Calculations on TiFe₂Co₂Ni₇ intermetallic (P-4m2) (on the lattice of MnFe2Co2Ni7) with GGA-PBEsol yield a net magnetic moment μ of 0.91 Bohr magnetons per atom.
With GW (G0W0@PBE), we obtain for lithium scandium oxide (LiScO₂) (P3m1) (on the lattice of LiAlO2) a calculated VBM–CBM gap of 5.31 eV.
With DFT-LDA, we obtain for beta-AgBiSe₂ (+3.6% uniaxial strain along [11-20]) a lowest ω_opt(Γ) (< 0 if imaginary) of 66.65 cm^-1.
With GGA-PBE, we obtain for indium gallium aluminum nitride (InGa₆AlN₈) (P-42m) (+1.2% biaxial strain in the (001) plane) a strain energy of 2.146 meV atom⁻¹ and an average in-plane normal stress (+ tensile, − compressive) of 2.608 GPa.
With PBE+D3(BJ), we obtain for lead mercury selenide (PbHgSe₂) (P-6m2) (at 2 GPa) a lattice parameter along the a axis of 4.276 Å, a c of 16.05 Å, a density ρ of 7.393 g/cm^3, an avg. NN distance r_NN of 2.703 Å, a min. Pb–1NN distance of 2.837 Å and a distance from Pb to its farthest first-shell neighbor of 2.837 Å.
With GW (G0W0@PBEsol), we obtain for aluminum chloride (AlCl₃) (C2/m) (+1.5% biaxial strain in the (001) plane) a calculated minimum vertical band gap of 7.830 eV.
Calculations on AlIn₃N₂As₂ (Pm) (-2.25% uniaxial strain along [100]) with PBE+D3(BJ) yield an average DOS within approximately ±0.2 eV of the Fermi level of 0.138 states/eV per atom, a strain energy of 1.129 meV atom⁻¹ and a longitudinal stress in uniaxial tension (+) or compression (−) of -0.781 GPa.
Calculations on Sn₃SiC₄ (P-43m) with GGA-PBEsol yield a calculated VBM–CBM gap of 1.65 eV.
Calculations on W₂TeO₉ (Cmmm) (-2.4% uniaxial strain along [001]) with GGA-PBEsol yield a volume of 14.6 Å³/atom.
With PBE0, we obtain for K2SeBr6 (Fm-3m) a calculated VBM–CBM gap of 3.12 eV.
With PW91, we obtain for TaNbAsP (Imm2) (remark: doubtful: it includes the strain energy of another functional's geometry) an E_form of -0.81 eV per atom.
Calculations on HgCrSbO₄ (Pnma) with r2SCAN meta-GGA yield a maximum site-projected spin moment of 3.520 μB.
Calculations on orthorhombic GeS (Pnma) (+3% biaxial strain in the (100) plane) with rev-vdW-DF2 yield an electron effective mass of 0.31 mₑ.
Calculations on SnGeTe2 (R3m) with rev-vdW-DF2 (remark: without LO-TO splitting) yield a top zone-centre optical mode of 149 cm^-1.
Calculations on strontium manganese oxide (Sr₃Mn₁₀O₁₇) (R-3m) with r2SCAN meta-GGA yield a maximum site-projected spin moment of 4.350 μB.
With r2SCAN meta-GGA, we obtain for zincblende SnGe a K_0 of 55 GPa.